{"compound": "Si(111):H (one H per top-layer Si)", "system": "reaction Si-H* + GaMe3 → Si-GaMe2* + CH4 (ligand exchange on a hydrogen-ended surface), lateral cell size 1.15 nm²", "method": "HSE06-D3(BJ)//r2SCAN+rVV10", "remark": "its k-points omit Γ, so the gap may be too wide", "slab LUMO energy relative to vacuum after the reaction step (any gaseous product removed) [eV]": -3.23}